DFT results

DFT-PBEsol predicts that AgAuSn$_{2}$Sb$_{2}$ [#29] (remark: doubtful: the cell and its end members may not have kept one structure) has an energy of mixing from AuSnSb and AgSnSb in the Pbca structure of 13.94 meV/atom.